Calculated properties

RPBE run on tantalum niobium carbide (Ta₅NbC₆) (Pmmm, #47) finished: DOS within ~0.4 eV of EF = 0.312 states/eV per atom
WC run on cubic niobium-tin, niobium-site zirconium, 16.7% Zr doping (remark: doubtful: the average over energy may be far from the value at the Fermi level itself, and can even change the other way) finished: DOS within ~0.4 eV of EF = 1.244 states/eV per atom
DFT-PBEsol run on tantalum tin selenide (TaSn₃Se₈), two-dimensional structure finished: DOS within ~0.4 eV of EF = 0.287 states/eV per atom
TPSS run on cobalt nickel silicide (CoNi₂Si₆) (Immm, #71) finished: DOS within ~0.4 eV of EF = 0.167 states/eV per atom
WC run on Ga2NP (P3m1), Si substituting for Ga (next to 1 N), 12.5% Si finished: DOS within ~0.4 eV of EF = 0.134 states/eV per atom
r2SCAN+rVV10 run on TaSi₃C₄ (P3m1, #156) finished: DOS within ~0.4 eV of EF = 0.241 states/eV per atom
DFT-PBEsol run on L12 Ni₃Fe (Pm3̄m, #221) finished: DOS within ~0.4 eV of EF = 0.869 states/eV per atom, electron spin polarization in an energy window around EF = -57.80 %, maximum spin magnetic moment on a single atom = 2.833 μ_B; vs observed: ordered moment 2.97 μB (Cu3Au type (L1_2), for Fe, 298 K, neutron diffraction and magnetization)
DFT-r2SCAN run on zirconium tantalum carbide (ZrTa₅C₆) (P3̄m1, #164), carbon-site nitrogen (site 1 of 3), substitution level 1/24 finished: DOS within ~0.4 eV of EF = 0.286 states/eV per atom
DFT-r2SCAN run on TiSeTe (P6̄m2, #187), tellurium-site antimony, substitution level 1/8 finished: DOS within ~0.4 eV of EF = 0.610 states/eV per atom
DFT (LDA) run on Si₃Ge₂Sn (P3m1, #156), neutral antisite silicon on the tin sublattice, 24-site supercell finished: DOS within ~0.4 eV of EF = 0.074 states/eV per atom
DFT-PBEsol run on MoN (molybdenum mononitride) (P3m1, #156), neutral interstitial oxygen, 36-site supercell finished: DOS within ~0.4 eV of EF = 0.519 states/eV per atom
rSCAN run on barium palladium arsenide (BaPd₂As₂) (P2/m, #10), neutral barium vacancy, 30-site supercell finished: DOS within ~0.4 eV of EF = 0.453 states/eV per atom